Computed values

When rhombohedral Pd12PtCu6 (R-3) is calculated with r2SCAN, the d_NN(Pd–Pd) is 2.64 Å, the nearest-neighbour Pd–Cu distance is 2.65 Å and the nearest-neighbour Pd–Pt distance is 2.74 Å.

We ran r2SCAN on monoclinic Na3BP2O8 (C2/c) and found that its electron density-of-states effective mass is 0.56 m0, its effective density of states in the conduction band at 300 K is 1e+19 cm⁻³, its energy offset of the second conduction band from the first is 1.11 eV, its effective mass of a hole (m*_h) is 10 m0, its hole density-of-states effective mass is 13 m0 and its N_V (300 K) is 1.2e+21 cm⁻³.

When orthorhombic BaCu(PO4)F (P2_12_12_1) is calculated with r2SCAN, the bandgap pressure coefficient α_P is -7.4 meV/GPa, the calculated dE_g/d ln V is 0.62 eV, the calculated dE_g^dir/d ln V is 0.66 eV, the fractional change in magnetic moment per fractional change in volume is 0.04 and the bulk modulus under hydrostatic loading is 84.0 GPa.

We ran r2SCAN on SrSi6N8 (Imm2) and found that its modulus of rigidity (G) is 109 GPa, its elastic modulus is 268 GPa, its Poisson coefficient is 0.22, its mass per unit volume is 3.47 g cm⁻³, its bulk modulus under hydrostatic loading is 161 GPa and its universal anisotropy index A^U is 0.24.

When rhombohedral La2Y2In (R-3m) is calculated with r2SCAN, the modulus of rigidity (G) is 21.6 GPa, the elastic modulus is 54.3 GPa, the Poisson coefficient is 0.26, the mass per unit volume is 5.67 g cm⁻³, the bulk modulus under hydrostatic loading is 37.0 GPa and the universal anisotropy index A^U is 2.2.

When rhombohedral Sr3Mn2O8 (R-3m) is calculated with r2SCAN+U shifted to the HSE06 gap, the n(E ⊥ c) at 589 nm is 2.06 and the refractive index n in the crystallographic c direction at λ = 589 nm is 2.09.

When Ca6Pd5Sn (Immm) is calculated with r2SCAN, the stiffness matrix element C44 is 26.1 GPa, the stiffness matrix element C55 is 3.3 GPa and the stiffness matrix element C66 is 26.5 GPa.

We ran r2SCAN+rVV10 on Sn2Sb2Se5 (P-3m1) and found that its B/G is 1.65, its longitudinal speed of sound is 3.49 km s⁻¹, its transverse wave speed c_T is 2.02 km s⁻¹, its average speed of sound is 2.24 km s⁻¹, its θ_D is 223 K and its minimum phonon thermal conductivity is 0.47 W/(m K).

We ran r2SCAN+U+rVV10 on trigonal PbSnVCl6 (P-31c) and found that its enthalpy of formation is -1.31 eV per atom.

When tetragonal Sc5PtIn4 (P4/mmm) is calculated with r2SCAN, the magnetization is 0.019 T and the spin polarization P at the Fermi energy is 3 %.

When orthorhombic YMg2Rh (Cmcm) is calculated with r2SCAN (remark: metallic, and in good metals electrons carry most of the heat), the B/G is 2.27, the longitudinal speed of sound is 4.81 km s⁻¹, the transverse wave speed c_T is 2.54 km s⁻¹, the average speed of sound is 2.83 km s⁻¹, the θ_D is 304 K and the minimum phonon thermal conductivity is 0.71 W/(m K).

When tetragonal Ca2Rh4InGe3 (P-4m2) is calculated with r2SCAN, the occupation n_4s per Ge atom is 1.4, the centroid of the occupied Ge 4s PDOS (E_F = 0) is -9.26 eV, the occupation n_4p per Ge atom is 2.9 and the centroid of the occupied Ge 4p PDOS (E_F = 0) is -3.59 eV.

When tetragonal KNaHgTe2 (I-4m2) is calculated with r2SCAN+rVV10, the enthalpy of formation is -0.80 eV per atom.

We ran r2SCAN on orthorhombic Ba2SrMg2 (Cmmm) and found that its calculated electronic band gap is 0.00 eV.

When monoclinic KMoCl6 (Cm) is calculated with r2SCAN+U+rVV10, the volume per atom is 28.1 A^3/atom.

When orthorhombic Cu2NiTe4 (Imma) is calculated with r2SCAN, the magnetization is 0.019 T and the spin polarization P at the Fermi energy is 9 %.